First-principles data

crystal  space group  functional  remark  energy of mixing from GaBiO4 and AlBiO4 in the Cmmm structure [meV/atom]
AlGaBi2O8  Immm  WC  doubtful: it includes the strain energy of another functional's geometry  2.086